Calculated properties

Crystal	System	Method	Zinc 4s content of the orbital containing the added electron in the rearranged negative ion [%]	Bromine 4p content of the orbital containing the added electron in the rearranged negative ion [%]	Excess-electron orbital weight outside the occupied shells of the isolated atoms (rearranged anion) [%]	RMS radius of the excess-electron orbital in the rearranged anion [Å]
gaseous [ZnBr2]2	name: zinc dibromide dimer	ωB97M-V//ωB97X-D3(BJ)	59	27	12	2.2